DFT results

crystal & theory & remark & thermochemical threshold at 0 K [eV] \\
\hline
dissociation of an isolated SnCl₃(OCH₂CF₃) molecule into SnCl₂(OCH₂CF₃) and Cl⁻ upon capture of a free electron & ωB97M-V//ωB97X-D3(BJ) & not checked against measurements & -0.04 \\
dissociation of an isolated HfF₂(NH₃) molecule into HfF(NH₃) and F⁻ upon capture of a free electron & PBE0-D3(BJ)//ωB97X-D3(BJ) & not checked against measurements; the spin-orbit correction may lower a closed shell slightly too much & 3.35 \\